HSE06 gives the (010) surface plane of N2 O1 Si1 Ti1 (space group No. 9) (8.7 Å thick film) a calculated electronic band gap of 3.0 eV.
PBE predicts that SnSi2O6 (space group C2) has a calculated electronic band gap of 3.3 eV.
GW (G0W0@PBE) predicts that Ba1 Hf1 O6 Sr1 Ti1 (space group No. 47) has a calculated electronic band gap of 3.8 eV.
r2SCAN+rVV10 predicts that delta-NbNi3 has a calculated electronic band gap of 0.0 eV.
PW91 predicts that the (010) surface of CoAl7 (space group C2/m) (7.1 Å film) has a calculated electronic band gap of 0.0 eV.
PBEsol predicts that Mg3 O12 Si2 Sn2 Zn1 (space group No. 146) has a calculated electronic band gap of 3.1 eV.
In experiments on SiC (F-43m), the band gap is 2.2 eV (3C, 298 K). r2SCAN gives beta-silicon carbide a calculated electronic band gap of 1.8 eV.
In the lab, S (native sulfur, Fddd) shows a band gap of 2.6 eV (approximate). HSE06@PBE predicts that sulphur (space group No. 154) has a calculated electronic band gap of 2.6 eV.